Computed values

A defect pair of Ge-site Hf and O-site N (HfGe–NO) in hexagonal germanium(IV) oxide was studied in PBE0, where its (+1/0) donor level above the valence band equals 2.57 eV and its (0/−1) acceptor level above the valence band equals 4.02 eV.